Calculated properties

reaction cyclo[CCCHCHCH]* → CHCHCCCH* on Co/Si-terminated CoSi(100) precovered with 16.2 Si per nm², supercell area of 1.17 nm² | harmonic transition-state theory on rev-vdW-DF2 (remark: this method missed its lab check on clean surfaces' barriers; the surface itself rearranges; the layer rearranges into a lower form than its reference; the barrier may be far too high, as the path may not begin at the reactant's lowest pose; the layer is metastable) | base-10 logarithm of the forward reaction rate constant in s⁻¹ at 200 °C: -17.0 | base-10 logarithm of the forward reaction rate constant in s⁻¹ at 300 °C: -11.8 | base-10 logarithm of the forward reaction rate constant in s⁻¹ at 400 °C: -8.2
e + GeHI → H + GeI+ + 2e (dissociative ionization, gas phase) | ωB97M-V//ωB97X-D3(BJ) (remark: not checked against measurements) | thermodynamic energy threshold E<sub>thr</sub> at 0 K: 9.93 eV
amorphous In-Ga-Zn oxide (In:Ga:Zn = 2:1:1), Zn atom (bonded to 5 O; to 4 O without the defect; 3.00 Å from the defect) at an O vacancy holding one H (charge -1; as H on metal; the missing O was bonded to 3 In and 1 Zn; nearest metals Ga at 1.6 Å, In at 1.7 Å, In at 2.4 Å, Zn at 3.0 Å and In at 3.6 Å) | r2SCAN (remark: not checked against measurements; a learned potential made the glass; metals trap two of the electrons, and in HSE06 such forms are almost never as stable as charge +1; without the cell's charged background, about 0.2 eV higher per unit of positive charge; with the core hole its sign may differ) | initial-state contribution to the Zn 1s binding energy shift from the average over Zn atoms in the defect-free film: -0.43 eV | initial-state Zn 1s core-level shift (CLS) from the same atom's binding energy in the pristine structure: -0.26 eV
hydroxylated monoclinic HfO<sub>2</sub>(-111) surface (2.3 terminal OH/nm², 2.3 bridging OH/nm²), Cl atom (bonded to Si; accepting an H bond from O) of intact adsorbed SiCl4, surface concentration Γ = 0.76 nm⁻² | HSE06 ΔSCF on r2SCAN+rVV10 geometries (remark: its lab check passed, but had no case like this; at best metastable, as a reacted form is lower) | Cl 2p3/2 core-level binding energy (CLBE, from the surface's pre-adsorption vacuum level, aligned to one measured peak): 204.21 eV
gas-phase dissociation Cu(PMe3) → Cu + PMe3 | B2GP-PLYP-D3(BJ)//ωB97X-D3(BJ) (remark: not checked against measurements) | BDE at 0 K: 0.90 eV
SiH<sub>2</sub>F/MoSi<sub>2</sub>(10-11) (hexagonal phase, Si termination) | r2SCAN+rVV10//rev-vdW-DF2 (remark: the same calculation in rev-vdW-DF2 missed its lab check; the surface itself rearranges; a pose with a barely broken bond is lower; some starts fell apart, so it may be short-lived) | formation energy relative to HF(g), SiH<sub>4</sub>(g) and H<sub>2</sub>(g): -2.00 eV
aqueous Hf-O scission with H<sub>2</sub>O<sub>2</sub> as the etching species (no O-O cleavage, Hf(OH)<sub>2</sub>F-OHf(OH)<sub>3</sub> cluster for HfO<sub>2</sub>), alternative path (not the lowest found) with the incoming ligand adding to the metal first, 3 extra explicit waters, 1 M etchant | PBE0-D3(BJ)/SMD//B3LYP-D4 (remark: this method missed its lab check; rough, as a constrained structure stands in for a saddle; the metal has fewer neighbors than in many solids, so may react far more easily than its film; the metal may hold too few waters; ωB97M-V's barriers on metals are below measured ones; forms with a further bridge, which can be much lower, were left out) | Gibbs energy of activation at 25 °C taken as the largest increase from the reactants or any preceding minimum: 51.4 kJ/mol
YAl3N4 (Cm), Ni on Y's site, an ordered alloy | r2SCAN with HSE06 band edges (remark: such peaks were too low in GaN; this method missed its lab check on levels) | PL peak position for radiative hole capture by the -1 charge state: 1.74 eV
bare, unpassivated (-111) surface of the monoclinic polymorph of ZrO<sub>2</sub>, F atom (in F3Si; bonded to Si, and to Zr of the surface) of reacted SiF4 (split into F3Si (on O and Zr) and F (on Zr)), surface concentration Γ = 0.75 nm⁻² | PBEsol ΔSCF on r2SCAN+rVV10 geometries (remark: its lab check passed, but had no case like this; other products may be lower) | F 1s core-level binding energy (CLBE, from the surface's pre-adsorption vacuum level, aligned to one measured peak): 692.73 eV
a free-standing (100) film of 6 cation layers cut from α-PbO2-type (Pbcn) GeO2, indexed on a 4.3 × 5.3 × 4.8 Å cell, bare | one-shot HSE06 on r2SCAN+rVV10 orbitals and geometries (remark: not checked against measurements) | specific surface energy (mean of both faces): 1.64 J m⁻² | energy relative to bulk rutile (P42/mnm): 549.1 meV per cation | E<sub>rel</sub> of the parent bulk (ref. bulk rutile, P42/mnm): 115 meV per cation
gaseous Si(vinyl), name: vinylsilicon | binary-encounter-Bethe (BEB) theory on Hartree-Fock orbitals with an ωB97M-V threshold (remark: not checked against measurements) | 8 eV total electron ionisation (EI) cross-section: 0.307 Å² | 10 eV total electron ionisation (EI) cross-section: 0.806 Å² | 12 eV total electron ionisation (EI) cross-section: 1.61 Å² | 15 eV total electron ionisation (EI) cross-section: 2.89 Å² | 20 eV total electron ionisation (EI) cross-section: 4.83 Å² | 30 eV total electron ionisation (EI) cross-section: 7.31 Å²
an O vacancy near the interface of amorphous SiO2 on amorphous InGaZnO4 (model 2), 1.8 Å into the amorphous SiO2 from interface 1, total charge 0, reaction: Si-Si + HCl → Si-Cl + H-Si | HISS (remark: one path at one site in one model; may include a change elsewhere in the stack; not checked against measurements) | E<sub>a</sub>,fwd: 0.45 eV | reverse barrier: 4.02 eV | energy of the final state relative to the initial state: -3.57 eV
the reaction Ti(CH3CH(CH3)O)4* + H* → Ti(CH3CH(CH3)O)3* + CH3CH(CH3)OH* on Al-terminated Al3Ti(110) | optB88-vdW//rev-vdW-DF2 (remark: the same calculation in rev-vdW-DF2 missed its lab check; the saddle is only one stage's, and another may be higher; DFT didn't follow the whole path) | activation barrier with respect to the separately adsorbed reactants: 1.98 eV
zinc-blende GaAs (F-43m, cubic), V_Ga, N<sub>defect</sub> = 1e20 cm^-3, charge state -3, free-carrier scattering omitted | HSE06 (partly with r2SCAN force constants) + T-matrix and Boltzmann transport (remark: the same calculation in r2SCAN missed its lab check on dopants that give free carriers; the defect's scattering is probably a little low; the change in the bonds probably reaches beyond the atoms calculated; from a small supercell, whose images affect the defect strongly; a lower structure may have been missed; this charge state may not be the stable one) | ⟨τ<sub>ph</sub>-def⁻¹⟩ at 0.5 THz: 0.13 ns⁻¹ | ⟨τ<sub>ph</sub>-def⁻¹⟩ at 1 THz: 2.6 ns⁻¹ | ⟨τ<sub>ph</sub>-def⁻¹⟩ at 1.5 THz: 21 ns⁻¹ | ⟨τ<sub>ph</sub>-def⁻¹⟩ at 2 THz: 67 ns⁻¹ | ⟨τ<sub>ph</sub>-def⁻¹⟩ at 3 THz: 84 ns⁻¹ | ⟨τ<sub>ph</sub>-def⁻¹⟩ at 4 THz: 170 ns⁻¹
substitutional F on the O site in amorphous In-Ga-O (In:Ga = 1:5), mean over 3 sites with 3 Ga around the defect's anion, Fermi level at the conduction band minimum, against ½F2 and ½O2 | HSE06 (remark: a learned potential made the glass; not checked against measurements; some of its traps are shallow in r2SCAN, and may ionise in a larger cell) | formation energy of the defect in the -1 charge state: 0.56 eV
amorphous In-Ga oxide (In:Ga = 1:1), O atom (bonded to 3 Ga; 2.72 Å from the defect) at an O vacancy holding two H (charge 0; as two H on metals; the missing O was bonded to 1 In and 2 Ga; nearest metals Ga at 1.9 Å, Ga at 2.0 Å, In at 2.2 Å, In at 3.2 Å and Ga at 3.2 Å) | HSE06 on r2SCAN geometries (remark: such values missed their lab check; a learned potential made the glass) | electric quadrupole coupling constant C_Q of the O-17 nucleus: 4.53 MHz
reaction W((CH3)3CN)2(N(CH3)2)2(g) + Si2H6(g) → WSi2(s) + 2 CH3C(CH2)CH3(g) + 2 CH3NCH2(g) + 2 H2(g) + 2 NH3(g) | RPBE//rev-vdW-DF2 (remark: this method missed its lab check, putting depositions too far uphill) | electronic energy change of the reaction, ΔE: 0.34 eV | ΔG at 200 °C with each gas at 1 bar: -3.95 eV | ΔG at 300 °C with each gas at 1 bar: -4.79 eV | ΔG at 400 °C with each gas at 1 bar: -5.62 eV
Ga<sub>2</sub>O<sub>3</sub> in the amorphous state, O atom (bonded to 3 Ga; 3.02 Å from the defect) at an O vacancy (charge +2; the missing O was bonded to 3 Ga; nearest metals Ga at 2.2 Å, Ga at 2.4 Å, Ga at 2.7 Å, Ga at 3.4 Å and Ga at 3.5 Å) | LAK on r2SCAN geometries (remark: such values missed their lab check; a learned potential made the glass) | electric quadrupole coupling constant C_Q of the O-17 nucleus: 4.64 MHz
amorphous InGaZnO<sub>4</sub> quenched at 3 K/ps, In atom (bonded to 6 O; to 5 O without the defect; 2.66 Å from the defect) at interstitial H (charge +1; as a hydroxyl; nearest metals Zn at 2.3 Å, In at 2.7 Å, In at 2.7 Å, In at 2.8 Å and Zn at 3.0 Å) | r2SCAN (remark: not checked against measurements; a learned potential made the glass; without the cell's charged background, about 0.2 eV higher per unit of positive charge; with the core hole its sign may differ) | initial-state contribution to the In 1s binding energy shift from the average over In atoms in the defect-free film: 0.04 eV | initial-state In 1s core-level shift (CLS) from the same atom's binding energy in the pristine structure: 0.00 eV
reaction 1/2 [CoCl2]2(g) + 3 SiH3N(CH3)2(g) → CoSi2(s) + 3 CH3NCH2(g) + SiCl2(g) + 6 H2(g) | optB88-vdW//rev-vdW-DF2 (remark: this method missed its lab check, putting depositions too far uphill) | electronic energy change of the reaction, ΔE: 2.16 eV | ΔG at 200 °C with each gas at 1 bar: -2.27 eV | ΔG at 300 °C with each gas at 1 bar: -3.03 eV | ΔG at 400 °C with each gas at 1 bar: -3.81 eV
amorphous SiO2 with 4.1 Si-CH3 per nm², C atom (in a molecule with no bond to the surface; bonded to H and 2 C; one of 4 alike) of intact adsorbed benzotriazole, coverage 0.69 per nm² | PBEsol ΔSCF on r2SCAN+rVV10 geometries (remark: not checked against measurements; one small patch, and a learned potential made the glass) | core-level C 1s binding-energy shift (relative to C bonded to H and 2 C in gaseous benzotriazole, 1.38 and 1.41 Å from its heavy neighbours): -1.37 eV
a-In-Ga-O (In:Ga = 1:2) containing an F_i defect, Fermi energy at E<sub>C</sub>, chemical potential set by ½F<sub>2</sub> | r2SCAN (remark: a learned potential made the glass; not checked against measurements) | site-to-site standard deviation of the formation energy in charge state -1: 0.28 eV
amorphous In-Ga-Zn oxide (In:Ga:Zn = 4:2:3), In atom (neighbours O at 2.09, 2.12, 2.12, 2.17, 2.18 and 2.29 Å; nearest metal In at 2.92 Å), defect-free, quenched sample 5 | HSE06 ΔSCF on r2SCAN geometries (remark: not checked against measurements; a learned potential made the glass) | XPS chemical shift ΔE<sub>b</sub> of the In 3d level relative to its mean in the defect-free film: -0.10 eV
β-Si<sub>3</sub>N<sub>4</sub>(0001) (NH<sub>2</sub>: 6.0 nm⁻², NH: 6.0 nm⁻²), loss peak (mostly the bend of NH bonded to two Si) in the infrared difference spectrum (after less before, reacting groups only, field normal to the surface, 20 cm-1 line width) of the step N-H* + MoCl5 → N-MoCl4* + HCl, 1.5 nm² surface cell | r2SCAN+rVV10 (remark: not checked against measurements; the product may have lower forms) | IR int. loss (normalized per cell, height-matched single line): 23 km/mol
bare TiO<sub>2</sub> anatase (101), etch step *Ti + *OH + HCl(g) → *Ti-Cl + H2O(g) (HCl turning OH into H2O; once the site has reacted with 1 HCl), 1.16 nm² supercell | ωB97M-V//r2SCAN+rVV10 (remark: not checked against measurements) | reactant adsorption energy before reaction (negative means binding): -0.64 eV | energy of reaction between the separated reactants and the separated products: 0.09 eV | reaction energy to the adsorbed products, referenced to the separated reactants, excluding desorption: -0.61 eV | energy to desorb the gaseous product: 0.70 eV
zinc-blende ZnSe, Si<sub>i</sub>, optimal growth conditions for doping, Si at 0 eV on a chemical-potential scale where the pure element is 0 | r2SCAN with HSE06 band edges (remark: a lower state may be missing; the guest may have taken a host atom's site; an unsure finite-size correction; not checked against measurements) | defect formation energy at the valence band maximum (q = +4): 0.42 eV
gas-phase reaction Ru(C4H6)(CO)3 → Ru(CO)3 + butadiene, C4H6: butadiene | PBE0-D3(BJ) (remark: not checked against measurements) | BDE at 298 K: 271.8 kJ/mol | entropy change of the reaction at 298 K and 1 bar: 204 J/(mol K)
gas-phase dissociative ionization e⁻ + SiF3(NHMe) → SiF3 + NHMe⁺ (rearranged) + 2 e⁻ | r2SCAN-D4//ωB97X-D3(BJ) (remark: not checked against measurements) | thermodynamic energy threshold E<sub>thr</sub> at 0 K: 10.66 eV
a-SiN:H with 20 at.% H (Si<sub>44</sub>N<sub>62</sub>H<sub>26</sub> model), reaction Si-N + CH3OH → Si-OCH3 + H-N of one molecule with one Si-N bond, for a single typical 1.76 Å bond, target Si 4-fold coordinated by N, leaving N attached to 1 H and 2 Si at 103° and 121° to the bond | PBE0-D3(BJ) on r2SCAN+rVV10 geometries (remark: not checked against measurements; the glass is a bond-switching model; other bonds change too) | relative energy ΔE of the reactant complex (free gas + empty glass = 0): 0.75 eV
4H-CaHfO<sub>3</sub>, at equilibrium lattice parameters | LDA (remark: not checked against measurements; the 4H hexagonal cell's phonons weren't tested) | relative energy (perovskite = 0): 605.1 meV per formula unit
bare ruthenium(0001), dicarbonyl(cyclopentadienyl)cobalt adsorbed on a full inhibitor layer of bis(dimethylamino)dimethylsilane (bound by SiMe2(NMe2)2 → SiC6H17N2* + ½ H2; 1.9 per nm²), less one molecule per cell,, surface cell area 1.57 nm² | transition-state theory on optB88-vdW//r2SCAN+rVV10 (remark: not checked against measurements; with estimated vibrations) | Arrhenius activation energy for molecular desorption (250 °C): 2.86 eV | log10[k<sub>des</sub>,mol (s⁻¹)] at 150 °C: -15.5 | log10[k<sub>des</sub>,mol (s⁻¹)] at 250 °C: -8.9 | log10[k<sub>des</sub>,mol (s⁻¹)] at 350 °C: -4.5
BN (F-43m, cubic), nearest-neighbor V<sub>N</sub>–O<sub>N</sub> pair, net charge 0 e | r2SCAN (remark: such values missed their lab check) | initial-state N 1s core-level shift (CLS) in binding energy vs. pristine bulk, mean over 3 atoms 2.4 Å from the defect centre: 0.10 eV | nitrogen 1s initial-state chemical shift in binding energy, referenced to the perfect lattice and averaged over the 4 atoms in the lower-valued of 2 distinct sets lying 2.5 Å from the centre of the defect: 0.15 eV | average initial-state N 1s core-level shift (CLS, binding-energy scale) from pristine bulk for 2 atoms in the shell 2.5 Å from the defect center, higher in value of the shell's 2 environments: 0.28 eV | initial-state N 1s core-level shift (CLS) in binding energy vs. pristine bulk, mean over 2 atoms 2.7 Å from the defect centre: -0.13 eV | initial-state N 1s core-level shift (CLS) in binding energy vs. pristine bulk, mean over 2 atoms 4.7 Å from the defect centre: -0.48 eV